Simulation summary

compound, system, method, normal component of the CuBr kinetic energy after 20.69 fs [eV], normal component of the CuBr kinetic energy after 36.86 fs [eV], normal component of the CuBr kinetic energy after 59.95 fs [eV], normal component of the CuBr kinetic energy after 81.25 fs [eV], normal component of the CuBr kinetic energy after 106.4 fs [eV], normal component of the CuBr kinetic energy after 131.56 fs [eV]
"initially bare Cu(111), then modified (added Br: 6.1 per nm²)", "recoil ejection of CuBr from the surface, kick along the outward normal to the group CuBr as a whole with ligands that it shared with its neighbours, which has 9 Cu-Cu and 2 Br-Cu bonds to the surface and whose Cu lies 2.03 Å below the highest atom, 0.66 nm² cell at 0 K, one trajectory after a recoil of 6.232 eV", r2SCAN molecular dynamics, 5.54, 4.90, 4.01, 3.33, 2.74, 2.31